[r2SCAN+D3(BJ)-ATM] BeO2 (space group Pa-3), +2% equibiaxial strain in (001): average volume per atom = 6.6 Å³/atom
[HSE06] CdZr2N (space group R3m): calculated electronic band gap = 0.00 eV
[PBEsol] ordered ZnS0.25Se0.75 (space group I-42m), +2% [001] uniaxial strain: E(ε) − E(0) = 1.407 meV/atom, uniaxial tensile stress (negative in compression) = 1.073 GPa
[r²SCAN] La2Co3Ni (space group R-3m) (remark: doubtful: it relaxed to a cell whose proportions differ from the given one's by over 8%): net magnetization = 0.50 Bohr magnetons per atom